Nd(NO3)3·6H2O (P-1): theory against experiment

Formation energy: calculated: r2SCAN+rVV10 -1.094 eV/atom | expt.: -728.39 kcal/mol for Nd(NO3)3(H2O)6, or -1.0189 eV/atom (formation enthalpy, 298 K)